First-principles data

DFT (LDA) predicts that GaS (R-3m) has a CBM effective mass of 0.47 m_0.

DFT-PBE gives Cs₂PbSnCl₆ (cesium lead tin chloride) (P4/mmm) a CBM effective mass of 0.20 m_0.

DFT (LDA) gives H4SnN2F2 (C2/m) a CBM effective mass of 0.39 m_0.

DFT-PBEsol gives zirconium titanate (ZrTiO₄) (Pc) (remark: doubtful) a CBM effective mass of 1.72 m_0.